Calculated properties

With DFT-r2SCAN, we obtain for Mg-doped polar orthorhombic HfO₂ (Pca2₁) with Mg on 3.12% of cation sites and charge-compensating vacancies on 1.56% of O sites (ε_xx = ε_yy = 0% referred to the polar phase's (111) plane, this phase's own lowest-energy orientation, one SQS realization, Hf₃₁MgO₆₃) (remark: not checked against measurements) a shortest cell edge in the pseudocubic setting of 5.033 angstrom, a middle pseudocubic lattice parameter of 5.068 angstrom and a largest pseudocubic lattice parameter of 5.241 angstrom. Calculations on an isolated Ti⁰–Ir⁰ atom pair (lowest electronic state found, head-on collision, vs. center-of-mass energy) with scalar-relativistic LDA (remark: not checked against measurements; lacks spin-orbit coupling, which matters here) yield a distance of closest approach at 1 eV of 1.485 angstrom, a distance of closest approach at 3 eV of 1.455 angstrom, a distance of closest approach at 10 eV of 1.376 angstrom, a distance of closest approach at 30 eV of 1.245 angstrom and a distance of closest approach at 100 eV of 1.045 angstrom. With DFT-r2SCAN, we obtain for a Ga atom (bonded to 4 O; 3.08 Å from the defect) at interstitial H (charge +1; as a hydroxyl; nearest metals Ga at 2.4 Å, Ga at 2.6 Å, Zn at 2.6 Å, Zn at 2.6 Å and Zn at 2.6 Å) in amorphous oxide of Ga and Zn in the atomic ratio 1:1 (remark: not checked against measurements; a learned potential made the glass; includes a lasting rearrangement of the glass; without the cell's charged background, about 0.2 eV higher per unit of positive charge; with the core hole its sign may differ) an initial-state Ga 1s core-level shift (CLS) from the mean Ga binding energy in the defect-free film of 0.03 eV and an initial-state Ga 1s core-level shift (CLS) from the same atom's binding energy in the pristine structure of -0.16 eV. With DFT-r2SCAN, we obtain for a near-interface Si dangling bond backed by three O, SiO₂ on Si₀.₅Ge₀.₅(001) strained to Si (at a depth of 3.2 Å in amorphous SiO₂ from interface 2) (remark: one site in one model; shallow levels aren't counted) an equilibrium defect charge state across the full band gap of Si₀.₅Ge₀.₅ of 0.00 e.